Ga₂AlPTe₃ (#8)
functional: r2SCAN meta-GGA
density: 4.926 g/cm³
mean distance to the nearest neighbour: 2.494 Å
lattice constant a: 13.59 Å
lattice constant b: 4.077 Å
lattice constant c: 7.144 Å
β of the conventional cell: 98.88 °

Al₂InGaAsSb₃ (#38)
functional: HSE06 hybrid DFT
volume: 29.0 Å³ per atom

C₂H₆Zn (#14), at 1 GPa
functional: r2SCAN+D3(BJ)
remark: without LO-TO splitting
highest zone-center phonon: 3123 cm⁻¹

WO3 (Pm-3m)
functional: DFT-LDA
lowest optical phonon at the zone centre (negative if imaginary): -240.4 cm⁻¹